BePbSn2Te4 (P2/m) was studied in HSE06 hybrid DFT, where its D(E) averaged from about 0.2 eV below to about 0.2 eV above EF equals 0.050 states/eV per atom.

KTaO2 (P63/mmc) was studied in HSE06 hybrid DFT, where its calculated VBM–CBM gap equals 2.0 eV.

Within MACE-MPA-0 (machine-learned potential), AuAlS2 (R-3m) is found to have a ΔHf of -0.7 eV per atom.

Within AM05, Ga₃IrLa (I4mm, No. 107) is found to have a D(E) averaged from about 0.2 eV below to about 0.2 eV above EF of 0.589 states/eV per atom.